| crystal | symmetry | system | method | remark | result |
|---|---|---|---|---|---|
| C1 Si1 V2 | R-3m, #166 | on the lattice of Nb2CSi | PET-OMat-S (machine-learned potential) | without LO-TO splitting | top optical phonon 565 cm-1 |
| VOCl (vanadium(III) oxychloride) | - | 2D sheet, -1.2% biaxial strain in its plane | PBEsol | - | net moment 0.67 μB/atom |
| NaLiTa2O4 | P-3m1 | - | PET-OMat-S (machine-learned potential) | - | volume 10.4 Å³/atom |
| As4 Li4 Ni1 Pd1 | C2/m, #12 | -1% biaxial strain in the (001) plane | LDA | - | density of states within about 0.2 eV of the Fermi level 0.203 states/eV per atom; energy relative to the unstrained cell 1.363 meV/atom; mean in-plane stress, positive in tension -1.323 GPa |
| Ni3 Pd1 Si4 | Pm, #6 | - | PBEsol | - | density of states within about 0.2 eV of the Fermi level 0.315 states/eV per atom |
| Al2 In1 N3 | Cm, #8 | +2% biaxial strain in the (010) plane | PBEsol | - | energy relative to the unstrained cell 10.21 meV/atom; mean in-plane stress, positive in tension 6.857 GPa |
| ordered MoS1.5Te0.5 | Imm2, #44 | +1.6% uniaxial strain along [100], other dimensions held | LDA | - | theoretical smallest direct gap 0.581 eV |
| C1 N1 Ti1 V1 | P4/mmm, #123 | - | r²SCAN | doubtful: it includes the strain energy of another functional's geometry | energy of formation -1.16 eV/atom |
| La3 N1 Sc1 | Pm-3m, #221 | - | WC | - | density of states within about 0.2 eV of the Fermi level 1.108 states/eV per atom |
| BaPbTi2O6 | Pm | -1.5% biaxial strain in the (001) plane | WC | - | theoretical band gap 1.76 eV |
| Co1 Ni1 Si6 V1 | I4mm, #107 | +2% biaxial strain in the (001) plane | PBE | - | strain normal to the (001) plane -2.012 % |
| ordered W0.5Mo0.5Se2 | - | 2D sheet, +0.8% uniaxial strain along a shortest lattice vector | GFN1-xTB (tight binding) | without LO-TO splitting | top optical phonon 307 cm-1 |